First-principles data

Compound & Space group & System & Functional & Calculated bandgap [eV] \\
\hline
orthorhombic TiNbN2 & #74 & - & WC & 0.00 \\
BiInSe3 & - & two-dimensional crystal, -0.8% equibiaxial in-plane strain & PBE+SOC & 0.82 \\
monoclinic Ti2MoRu & #10 & - & PBEsol & 0.00 \\
tetragonal ordered Hf0.25Zr0.5Ti0.25O2 & #111 & pressure: 2.5 GPa & r2SCAN & 3.83 \\
trigonal ordered ZnS0.5Se0.5 & #156 & - & GW (G₀W₀@PBE) & 2.69 \\
cubic ordered Ba0.5Sr0.5HfO3 & #225 & under biaxial strain of +1% in the (111) plane, other dimensions fixed & HSE06@PBE & 5.28 \\
platinum ditelluride (PtTe2) & - & two-dimensional crystal & HSEsol & 1.13 \\
tetragonal SnGe2Te3 & #139 & pressure: 4.5 GPa & r2SCAN & 0.00 \\